First-principles data

According to HSE06 on r2SCAN geometries, an O vacancy (charge +1; the missing O was bonded to 2 Ga and 1 Zn; nearest metals Zn at 1.8 Å, Ga at 1.8 Å, Ga at 2.8 Å, Ga at 3.7 Å and In at 3.9 Å) in amorphous InGaZnO4 of low density (5.24 g/cm³) (remark: not checked against measurements; a learned potential made the glass; this form is never the stable one in HSE06) has an overall ESR hyperfine broadening from In, Ga and H nuclei (standard deviation σ) of 87.8 mT, a standard deviation of the full EPR spectrum due to In, Ga and H hyperfine splittings excluding the largest-contributing nucleus of 14.6 mT and a fractional spin participation ratio in a supercell of approximately 170 atoms of 0.028.